Simulation summary

formula & space group & theory & result \\
\hline
SnCoDy & Pnma, No. 62 & r²SCAN & DOS at E$_F$ 0.51 per eV per atom \\
NiVTi$_2$ & P4/mmm, No. 123 & r²SCAN & mean net atomic charge of Ti from Bader analysis 1.00 e; mean net atomic charge of V from Bader analysis -0.55 e; mean net atomic charge of Ni from Bader analysis -1.46 e \\